Calculated properties

Compound & System & Functional & Remark & Result \\
\hline
amorphous Si3N4, surface groups: 4.3 NH2/nm² + 4.3 NH/nm² & MoCl5 adsorbed on a full inhibitor layer of 2,2,6,6-tetramethyl-3,5-heptanedione (enol) (bound by Hthd + NH2* → C11H19O2* + NH3; 1.7 per nm²), less one molecule per cell,, in-plane cell area 1.16 nm² & transition-state theory on HSE06-D3(BJ)//r2SCAN+rVV10 & not checked against measurements; its electronic state is in doubt; one patch of a glass that a learned potential made; the adsorbed precursor is ionized, so this holds only at about one per cell; the reference layer relaxed to a lower form; the slab has a lower form; with estimated vibrations & Arrhenius activation energy of molecular desorption at 400 °C 0.93 eV; log10 of the molecular desorption rate constant in s⁻¹ at 250 °C 7.5; log10 of the molecular desorption rate constant in s⁻¹ at 400 °C 9.6; log10 of the molecular desorption rate constant in s⁻¹ at 550 °C 10.8 \\
pristine Ru(0001) & tricarbonyl(1,3-cyclohexadiene)ruthenium adsorbed on a full inhibitor layer of (dimethylamino)trimethylsilane (bound by SiMe3(NMe2) → SiC5H14N* + ½ H2; 1.9 per nm²), less one molecule per cell,, in-plane cell area 1.57 nm² & transition-state theory on r2SCAN+rVV10 & not checked against measurements; the inhibitors move aside, over an unknown barrier; with estimated vibrations & Arrhenius activation energy of molecular desorption at 250 °C 4.05 eV; base-10 logarithm of the Arrhenius A factor for non-dissociative desorption in s⁻¹ at 250 °C 20.9; log10 of the molecular desorption rate constant in s⁻¹ at 150 °C -27.3; log10 of the molecular desorption rate constant in s⁻¹ at 250 °C -18.1; log10 of the molecular desorption rate constant in s⁻¹ at 350 °C -11.8 \\
a-SiO2 with an OH site density of 4.1 sites/nm² & tetrakis(dimethylamido)hafnium adsorbed on a full inhibitor layer of (3-aminopropyl)triethoxysilane (bound by APTES + H* → SiC7H18NO2* + C2H6O; 1.4 per nm²), in-plane cell area 1.45 nm² & transition-state theory on r2SCAN+rVV10 & not checked against measurements; one patch of a glass that a learned potential made; the slab has a lower form; with estimated vibrations & Arrhenius activation energy of molecular desorption at 250 °C 0.63 eV; base-10 logarithm of the Arrhenius A factor for non-dissociative desorption in s⁻¹ at 250 °C 19.1; log10 of the molecular desorption rate constant in s⁻¹ at 150 °C 11.5; log10 of the molecular desorption rate constant in s⁻¹ at 250 °C 13.0 \\
a-HfO2 with an OH site density of 6.7 sites/nm² & dicarbonyl(cyclopentadienyl)(ethyl)ruthenium adsorbed, in-plane cell area 1.19 nm² & transition-state theory on ωB97M-V//r2SCAN+rVV10 & not checked against measurements; one patch of a glass that a learned potential made & Arrhenius activation energy of molecular desorption at 250 °C 0.99 eV; log10 of the molecular desorption rate constant in s⁻¹ at 150 °C 6.4; log10 of the molecular desorption rate constant in s⁻¹ at 250 °C 8.7; log10 of the molecular desorption rate constant in s⁻¹ at 350 °C 10.2; log10 of the molecular desorption rate constant in s⁻¹ at 450 °C 11.3 \\
pristine Mo(110) & tetrakis(dimethylamido)hafnium adsorbed on a full inhibitor layer of 3-hexyne (bound by hexyne → C6H9* + ½ H2; 3.3 per nm²), in-plane cell area 1.54 nm² & transition-state theory on optB88-vdW//r2SCAN+rVV10 & not checked against measurements; with estimated vibrations & Arrhenius activation energy of molecular desorption at 250 °C 0.80 eV; log10 of the molecular desorption rate constant in s⁻¹ at 150 °C 9.5; log10 of the molecular desorption rate constant in s⁻¹ at 250 °C 11.4; log10 of the molecular desorption rate constant in s⁻¹ at 350 °C 12.6 \\
model native oxide of Cu: Cu2O(100), bridging OH coverage 5.6 per nm² & bis(cyclopentadienyl)dimethylhafnium adsorbed, in-plane cell area 1.43 nm² & transition-state theory on HSE06-D3(BJ)//r2SCAN+rVV10 & not checked against measurements & Arrhenius activation energy of molecular desorption at 250 °C 1.01 eV; log10 of the molecular desorption rate constant in s⁻¹ at 150 °C 5.5; log10 of the molecular desorption rate constant in s⁻¹ at 250 °C 7.8; log10 of the molecular desorption rate constant in s⁻¹ at 350 °C 9.3; log10 of the molecular desorption rate constant in s⁻¹ at 450 °C 10.4 \\
bare TiN(100) slab & bis(ethylbenzene)molybdenum adsorbed on a full inhibitor layer of acetylacetone (enol) (bound by Hacac → C5H7O2* + ½ H2; 3.4 per nm²), in-plane cell area 1.78 nm² & transition-state theory on optB88-vdW//r2SCAN+rVV10 & not checked against measurements; with estimated vibrations & Arrhenius activation energy of molecular desorption at 250 °C 0.77 eV; log10 of the molecular desorption rate constant in s⁻¹ at 150 °C 9.2; log10 of the molecular desorption rate constant in s⁻¹ at 250 °C 11.0; log10 of the molecular desorption rate constant in s⁻¹ at 350 °C 12.2 \\
m-ZrO2(-111) hydroxylated with 4.5 bridging OH nm⁻² & bis(dimethylamino)dimethylsilane adsorbed, in-plane cell area 1.33 nm² & transition-state theory on r2SCAN+rVV10 & not checked against measurements; includes a rearrangement of the surface & Arrhenius activation energy of molecular desorption at 250 °C 1.43 eV; base-10 logarithm of the Arrhenius A factor for non-dissociative desorption in s⁻¹ at 250 °C 21.0; log10 of the molecular desorption rate constant in s⁻¹ at 150 °C 3.9; log10 of the molecular desorption rate constant in s⁻¹ at 250 °C 7.2; log10 of the molecular desorption rate constant in s⁻¹ at 350 °C 9.4; log10 of the molecular desorption rate constant in s⁻¹ at 450 °C 11.0 \\
pristine W(110) & ethanethiol adsorbed, in-plane cell area 1.13 nm² & transition-state theory on optB88-vdW//r2SCAN+rVV10 & not checked against measurements & Arrhenius activation energy of molecular desorption at 250 °C 1.58 eV; log10 of the molecular desorption rate constant in s⁻¹ at 150 °C -1.3; log10 of the molecular desorption rate constant in s⁻¹ at 250 °C 2.3; log10 of the molecular desorption rate constant in s⁻¹ at 350 °C 4.7; log10 of the molecular desorption rate constant in s⁻¹ at 450 °C 6.4 \\
amorphous Al2O3 with 7.2 OH per nm² & tricarbonyl(trimethylenemethane)ruthenium adsorbed on a full inhibitor layer of bis(dimethylamino)dimethylsilane (bound by SiMe2(NMe2)2 + H* → SiC4H12N* + C2H7N; 1.8 per nm²), less one molecule per cell,, 1.11 nm² cell & transition-state theory on ωB97M-V//r2SCAN+rVV10 & not checked against measurements; one patch of a glass that a learned potential made; the slab has a lower form; with estimated vibrations & Arrhenius activation energy of molecular desorption at 250 °C 0.76 eV; log10 of the molecular desorption rate constant in s⁻¹ at 150 °C 8.5; log10 of the molecular desorption rate constant in s⁻¹ at 250 °C 10.2; log10 of the molecular desorption rate constant in s⁻¹ at 350 °C 11.4 \\
bare Si(100), with buckled dimers (p(2×2)) & Si2H6 adsorbed, 1.18 nm² cell & transition-state theory on r2SCAN+rVV10 & - & Arrhenius activation energy of molecular desorption at 250 °C 0.54 eV; base-10 logarithm of the Arrhenius A factor for non-dissociative desorption in s⁻¹ at 250 °C 15.8; log10 of the molecular desorption rate constant in s⁻¹ at 150 °C 9.3; log10 of the molecular desorption rate constant in s⁻¹ at 250 °C 10.6; log10 of the molecular desorption rate constant in s⁻¹ at 350 °C 11.4; log10 of the molecular desorption rate constant in s⁻¹ at 450 °C 12.0 \\
pristine Cu(111) & butylsilane adsorbed, in-plane cell area 0.88 nm² & transition-state theory on rev-vdW-DF2//r2SCAN+rVV10 & this method missed its lab check on desorption & Arrhenius activation energy of molecular desorption at 250 °C 0.53 eV; log10 of the molecular desorption rate constant in s⁻¹ at 150 °C 11.6; log10 of the molecular desorption rate constant in s⁻¹ at 250 °C 12.9 \\